* ordered MoVS<sub>1.5</sub>Se<sub>2.5</sub> (space group Pm), Cr-on-Mo substitution (next to 4 S and 2 Se), 1-in-4 replacement: PBEsol+DMFT largest lasting moment of a d shell in the paramagnet 1.032 μB, largest instantaneous moment of a d shell 2.210 μB
* HoCr6Ge6 (space group P6/mmm): PBEsol+DMFT largest lasting moment of a d shell in the paramagnet 0.408 μB, largest instantaneous moment of a d shell 1.982 μB
* SnWS<sub>4</sub> (space group Cm), Nb-on-W substitution, 1-in-6 replacement: PBEsol+DMFT largest lasting moment of a d shell in the paramagnet 0.174 μB, largest instantaneous moment of a d shell 1.677 μB
* MnMgLi<sub>2</sub>F<sub>6</sub> (space group R3), neutral Mg-on-Mn antisite, 40-atom simulation cell: PBEsol+DMFT largest lasting moment of a d shell in the paramagnet 4.917 μB, largest instantaneous moment of a d shell 4.925 μB
* CrCu<sub>2</sub>Na<sub>2</sub>Te<sub>4</sub> (space group C2/m), (010) facet, 4.0 Å thick layer: PBEsol+DMFT largest lasting moment of a d shell in the paramagnet 3.231 μB, largest instantaneous moment of a d shell 3.553 μB
* Cu<sub>2</sub>Ca<sub>4</sub>SO<sub>5</sub> (space group C2/m): PBEsol+DMFT largest lasting moment of a d shell in the paramagnet 0.022 μB, largest instantaneous moment of a d shell 0.604 μB
* MnCuIn<sub>2</sub>S<sub>4</sub> (space group I-42m), Tl-on-In substitution, 1-in-8 replacement: PBEsol+DMFT largest lasting moment of a d shell in the paramagnet 4.382 μB, largest instantaneous moment of a d shell 4.434 μB
* Fe<sub>2</sub>RbTe<sub>3</sub> (space group Cmcm), neutral Te-on-Fe antisite, 24-atom simulation cell: PBEsol+DMFT largest lasting moment of a d shell in the paramagnet 2.353 μB, largest instantaneous moment of a d shell 2.639 μB
* RhFe<sub>5</sub>Hf<sub>6</sub> (space group C2/m): PBEsol+DMFT largest lasting moment of a d shell in the paramagnet 0.316 μB, largest instantaneous moment of a d shell 1.678 μB
* MnRh6SiAs3 (space group P-6m2): PBEsol+DMFT largest lasting moment of a d shell in the paramagnet 3.984 μB, largest instantaneous moment of a d shell 4.055 μB
* wurtzite-stannite CdCu<sub>2</sub>SiS<sub>4</sub>, Pd-on-Cd substitution, 1-in-4 replacement: PBEsol+DMFT largest lasting moment of a d shell in the paramagnet 0.089 μB, largest instantaneous moment of a d shell 0.536 μB
* ZrTiCrN<sub>3</sub> (space group I4mm), (110) facet, 6.5 Å thick layer: PBEsol+DMFT largest lasting moment of a d shell in the paramagnet 3.690 μB, largest instantaneous moment of a d shell 3.826 μB